Calculated properties

r2SCAN gives brittle cleavage along a (10-10) sheet of Mn solutes occupying Al lattice sites in hexagonal aluminium nitride (space group P63mc) (wurtzite phase, Mn areal density 1.62 nm⁻², i.e. 1 per 4 in-plane primitive cells, no net charge, cleavage between atomic layers separated by 1.79 Å, mixed Al/N termination on each side) (remark: not checked against measurements; may depend on the slab's thickness) a relaxed ΔW_sep per Mn atom (bulk-to-surface E_seg, negative if embrittling) of -1.36 eV, a relative change in relaxed work of separation with respect to the pure crystal of -7.3 % and a relaxed work of separation W_sep (both surfaces combined) of 4.49 J m-2.